DFT (LDA) predicts that silicon(IV) oxide (010) (Cc, No. 9) (film thickness 4.4 Å) has an ionization energy of 8.73 eV. Experimentally, SiO2 (amorphous) has an ionisation energy of 9.4 eV.